DFT results

CdGa4P4S (space group R3m) / GW (G0W0@r2SCAN) / calculated E_gap: 2.41 eV
FePaSi2O8 (space group I-4m2) / HSE06 / calculated E_gap: 3.37 eV
CaLaAgGe (space group F-43m) / HSE06 / calculated E_gap: 0.00 eV
BaSnGeO5 (space group C2/c) / HSE06 / calculated E_gap: 4.06 eV
Ba4Pt3Ga (space group Pmm2) / r²SCAN / calculated E_gap: 0.00 eV
KLiBeCl4 (space group P21/m) / HSE06 / calculated E_gap: 6.64 eV
Pd4PtSn (space group Cmmm) / r²SCAN / calculated E_gap: 0.00 eV
yttrium iodide (space group R-3) / HSE06 / calculated E_gap: 3.67 eV
Sc2AuS (space group Cmcm) / r²SCAN / calculated E_gap: 0.00 eV
RbKBeH4 (space group Cmcm) / r²SCAN / calculated E_gap: 4.79 eV
Fe2P2O7·2H2O (space group P21/c) / HSE06 / calculated E_gap: 4.08 eV
PaTeI2 (space group Cm) / HSE06 / calculated E_gap: 0.46 eV
WMo3Te6Se2 (space group P3m1) / HSE06 / calculated E_gap: 0.41 eV
Na5Os3O12 (space group P31m) / HSE06 / calculated E_gap: 0.00 eV
La3NiRh2InSn2 (space group Amm2) / HSE06 / calculated E_gap: 0.00 eV
NiAuSe2 (space group P63/mmc) / HSE06 / calculated E_gap: 0.00 eV
V9O17 (space group P1) / HSE06 / calculated E_gap: 0.81 eV
NiPt2 (space group Immm) / HSE06 / calculated E_gap: 0.00 eV
Eu2YTaO6 (space group P21/c) / r²SCAN / calculated E_gap: 0.59 eV
AlNS2Cl4 (space group Pnma) / HSE06 / calculated E_gap: 3.02 eV
Ti4InBiN2 (space group P-6m2) / r²SCAN / calculated E_gap: 0.00 eV
C10H16O4 (space group P21) / HSE06 / calculated E_gap: 5.97 eV
SrLa3Ni2O8 (space group Amm2) / HSE06 / calculated E_gap: 1.38 eV
magnesium metasilicate post-perovskite / HSE06 / calculated E_gap: 7.03 eV [measured: MgSiO3 (enstatite, Pbca): band gap = 8.8 eV (300 K, normal-incidence specular reflectance)]